First-principles data

Compound  Space group  Functional  Remark  ΔH_mix relative to Mn3Co (Pm-3m) and Mn3Pt (Pm-3m) [meV/atom]
trigonal Mn9CoPt2  #164  DFT-PBEsol  not the ground state; doubtful  5.669
trigonal Mn9Co2Pt  #164  RPA@PBEsol  doubtful: it includes the strain energy of another functional's geometry  4.154